CHNH2 adsorbed on Rh(111) was studied in RPBE//rev-vdW-DF2 (remark: the same calculation in rev-vdW-DF2 missed its lab check), where its E_f [CH4(g)/NH3(g)/H2(g) reference] equals 1.47 eV.
Within rev-vdW-DF2, SiH2F* on Si-terminated NbSi2(10-12) (remark: this method missed its lab check) is found to have an E_f [HF(g)/SiH4(g)/H2(g) reference] of -1.99 eV.
Within rev-vdW-DF2, the Ru(CH2C(CH)CH2)(C6H6) adsorbate on the Ru(0001) slab (remark: this method missed its lab check) is found to have an E_form (ref. Ru(s), CH4(g), H2(g)) of 8.54 eV.
CH3NC on the Sc/Si-terminated ScSi(010) surface (c < a < b setting) was studied in rev-vdW-DF2 (remark: this method missed its lab check), where its E_f [CH4(g)/NH3(g)/H2(g) reference] equals 2.16 eV.
missing oxygen atom in a low-density amorphous InGaZnO4 network of 4.75 g/cm³ (mean over 4 sites with 3 In around the O site, Fermi level at the conduction band minimum, against ½O2) was studied in HSE06 (remark: a learned potential made the glass; not checked against measurements), where its charged-state formation energy (q = 0) equals 3.08 eV.
Within rev-vdW-DF2, BO adsorbed on RhSi(011) (MnP type, b < a < c setting) with Si termination (remark: this method missed its lab check) is found to have an E_f [BH3(g)/H2O(g)/H2(g) reference] of -2.12 eV.
oxygen vacancy near the a-HfO2/a-InGaZn4O7 interface (mixed Ga/Zn coordination (1 Ga, 3 Zn), 2.7 Å inside a-InGaZn4O7 from interface 1, E_F at the top of the a-InGaZn4O7 valence band, μ set by molecular O2) was studied in r2SCAN (remark: one site in one model; includes a wider rearrangement of the stack; not converged with the cell's size; a lower structure may be missing; not checked against measurements), where its ΔH_f (q = +2) equals 0.22 eV.
Within rev-vdW-DF2, Mo(OH)* on Si-terminated Mo3Si(110) (remark: this method missed its lab check) is found to have an E_form (ref. Mo(s), H2O(g), H2(g)) of -0.15 eV.
an H2O impurity (one molecule, intact or as two OH) in amorphous 5:1:6 In-Ga-Zn oxide (at a site beside a void where it rests at charge 0 as a whole molecule, with O bonded to Zn at 2.05 Å, Zn at 2.29 Å, Fermi level at the conduction band minimum, against water vapour) was studied in HISS (remark: a learned potential made the glass; not checked against measurements, and a related check on crystals missed; without dispersion; one site in one model), where its charged-state formation energy (q = 0) equals -1.12 eV.
W(CH3)4 adsorbed on W(110) was studied in rev-vdW-DF2 (remark: this method missed its lab check), where its E_form (ref. W(s), CH4(g), H2(g)) equals 1.95 eV.
Within r2SCAN+rVV10//rev-vdW-DF2, SiBr adsorbed on Mo(321) (remark: the same calculation in rev-vdW-DF2 missed its lab check) is found to have an E_f [SiH4(g)/HBr(g)/H2(g) reference] of -2.31 eV.
F on O's site in amorphous In-Ga oxide (In:Ga = 1:5) (at an O site originally bonded to Ga at 1.82 Å, Ga at 1.85 Å, In at 2.13 Å, Fermi level at the conduction band minimum, against ½F2 and ½O2) was studied in DD-PBE0 (remark: a learned potential made the glass; not checked against measurements; one site in one model), where its charged-state formation energy (q = +1) equals 0.66 eV.
Within DD-PBE0, the O-site N dopant in amorphous InGaZnO (In/Ga/Zn = 3/1/1) (O site, original bond lengths 1.92 Å (Zn), 2.06 Å (In), 2.08 Å (In), Fermi energy at the CBM, relative to ½N2 and ½O2) (remark: a learned potential made the glass; not checked against measurements, and a related check on crystals missed; one site in one model) is found to have a charged-state formation energy (q = +1) of 5.62 eV and a charged-state formation energy (q = -1) of 3.64 eV.
Hf(CH3)Cp adsorbed on Si-terminated HfSi(210) (axes b < c < a) was studied in optB88-vdW//rev-vdW-DF2 (remark: the same calculation in rev-vdW-DF2 missed its lab check), where its E_form (ref. Hf(s), CH4(g), H2(g)) equals 3.86 eV.
Within rev-vdW-DF2, the CCHCHCHCHC adsorbate on Ir(111) (remark: this method missed its lab check) is found to have a formation energy w.r.t. CH4(g) + H2(g) of 5.30 eV.
Within optB88-vdW//rev-vdW-DF2, H adsorbed on the Si-terminated (112) surface of tetragonal MoSi2 with 16.9 preadsorbed F atoms per nm² (slab cell with a surface area of 1.24 nm²) (remark: the same calculation in rev-vdW-DF2 missed its lab check on clean surfaces; the surface itself rearranges; may include a further rebuilding of the surface) is found to have an E_f [reference species: H2(g)] of 0.01 eV and an adsorption energy penalty vs. the clean surface (positive = weaker binding) of 0.54 eV.
Within rev-vdW-DF2, CH2CNCH2* on Al-terminated RuAl(100) (remark: this method missed its lab check) is found to have an E_f [CH4(g)/NH3(g)/H2(g) reference] of 3.02 eV.
Within HSE06, the O-site N dopant in amorphous InGaZnO (In/Ga/Zn = 10/1/1) (fourfold O site in the pristine host with Zn at 2.03 Å and In at 2.13, 2.16 and 2.37 Å, E_F = E_C, ½N2 and ½O2 as references) (remark: a learned potential made the glass; not checked against measurements, and a related check on crystals missed; a single hole may be bound too weakly; one site in one model) is found to have a charged-state formation energy (q = 0) of 4.56 eV.
Within r2SCAN, the H interstitial at Si3N4/polar GaN interfaces (0.0 Å into the amorphous Si3N4 from interface 2, the N face, (000-1), of GaN against Si3N4, bonded to 1 N at charge +1, bonded to 1 N at charge -1, Fermi level at the VBM of GaN, against H2 molecules) (remark: one site in one model; the H stays a proton, with its electrons on the stack's own atoms; not checked against measurements) is found to have a ΔH_f (q = 0) of 0.76 eV and a ΔH_f (q = -1) of 0.98 eV.
CoH(PF3)3 adsorbed on Co/Si-terminated CoSi(100) precovered with 15.4 Si per nm² (1.56 nm² cell) was studied in r2SCAN+rVV10//rev-vdW-DF2 (remark: the same calculation in rev-vdW-DF2 missed its lab check on clean surfaces; the layer is metastable; the slab's lower magnetic state isn't used), where its formation energy relative to Co(s), HF(g), PH3(g) and H2(g) equals -7.84 eV.
oxygen vacancy near the a-HfO2/a-InGaZnO4 interface (a-InGaZnO4 side, 2.7 Å from interface 1, local coordination 1 Ga + 1 In + 1 Zn, Fermi level at the valence band maximum of a-InGaZnO4, O2 molecule reference) was studied in r2SCAN (remark: one site in one model; not checked against measurements), where its ΔH_f (q = +1) equals 1.65 eV and its ΔH_f (q = 0) equals 3.24 eV.
O2 as a molecular interstitial in an amorphous oxide with cation composition In:Zn = 2:1 (at a site beside a void where it rests at charge 0 as a triplet O2 molecule, with O bonded to Zn at 2.18 Å, In at 2.62 Å, and O bonded to In at 2.59 Å, Fermi level at the conduction band minimum, against O2 gas) was studied in HSE06 (remark: a learned potential made the glass; not checked against measurements, and a related check on crystals missed; without dispersion; one site in one model), where its charged-state formation energy (q = 0) equals 2.07 eV and its charged-state formation energy (q = -2) equals 1.19 eV.
Within HISS, an interstitial O2 molecule in amorphous In-Zn oxide (In:Zn = 1:2) (at a site beside a void where it rests at charge 0 as a triplet O2 molecule, with O bonded to In at 2.62 Å, and O bonded to no metal, Fermi level at the conduction band minimum, against O2 gas) (remark: a learned potential made the glass; not checked against measurements, and a related check on crystals missed; without dispersion; one site in one model) is found to have a charged-state formation energy (q = 0) of 0.77 eV, a charged-state formation energy (q = -1) of -0.39 eV and a charged-state formation energy (q = -2) of -1.15 eV.
Within rev-vdW-DF2, surface-bound CHCHCCHCH on PtSi (011) in the b < a < c axis setting, Si-terminated (remark: this method missed its lab check) is found to have a formation energy w.r.t. CH4(g) + H2(g) of 5.72 eV.
Ta(CH2)* on Al-terminated Al3Ta(110) was studied in r2SCAN+rVV10//rev-vdW-DF2 (remark: the same calculation in rev-vdW-DF2 missed its lab check), where its E_form (ref. Ta(s), CH4(g), H2(g)) equals 2.55 eV.
surface-bound SiF2N(CH3)2 on silicon-terminated C54-TiSi2(111) was studied in r2SCAN+rVV10//rev-vdW-DF2 (remark: the same calculation in rev-vdW-DF2 missed its lab check), where its formation energy relative to CH4(g), NH3(g), SiH4(g), HF(g) and H2(g) equals -2.30 eV.
N on O's site in amorphous In-Ga-Zn oxide (In:Ga:Zn = 1:3:2) (at an O site originally bonded to Ga at 1.79 Å, Zn at 1.94 Å, Zn at 2.10 Å, In at 2.41 Å, Fermi level at the conduction band minimum, against ½N2 and ½O2) was studied in HSE06 (remark: a learned potential made the glass; not checked against measurements, and a related check on crystals missed; one site in one model; includes a lasting rearrangement of the glass), where its charged-state formation energy (q = +1) equals 5.71 eV.
CH3CH2CH2C on N/Ti-terminated TiN(100) was studied in r2SCAN+rVV10//rev-vdW-DF2 (remark: the same calculation in rev-vdW-DF2 missed its lab check), where its formation energy w.r.t. CH4(g) + H2(g) equals 4.32 eV.
Within DD-PBE0, the O-site F dopant in amorphous InGaZnO (In/Ga/Zn = 5/1/3) (O site, original bond lengths 1.85 Å (Ga), 1.94 Å (Zn), 1.95 Å (Zn), Fermi energy at the CBM, relative to ½F2 and ½O2) (remark: a learned potential made the glass; not checked against measurements; one site in one model) is found to have a charged-state formation energy (q = +1) of -0.22 eV and a charged-state formation energy (q = -1) of 0.37 eV.
Ti(N(CH3)2)2Cp adsorbed on Si-terminated TiSi(210) (axes b < c < a) was studied in RPBE//rev-vdW-DF2 (remark: the same calculation in rev-vdW-DF2 missed its lab check), where its formation energy relative to Ti(s), CH4(g), NH3(g) and H2(g) equals 9.69 eV.
Within r2SCAN, a-In-Ga-Zn-O (In:Ga:Zn = 2:1:1) containing an O_i defect (peroxide site, distances for charge 0: r(In–O_a) = 2.12, 2.22 Å, r(Zn–O_b) = 2.01 Å, r(In–O_b) = 2.16 Å, E_C − E_F = 0, ref. ½O2) (remark: a learned potential made the glass; not checked against measurements, and a related check on crystals missed; one site in one model) is found to have a charged-state formation energy (q = 0) of 0.39 eV and a charged-state formation energy (q = -2) of 0.10 eV.
Within rev-vdW-DF2, SiH(CH3)2 adsorbed on Co(0001) (remark: this method missed its lab check) is found to have an E_f [CH4(g)/SiH4(g)/H2(g) reference] of -0.99 eV.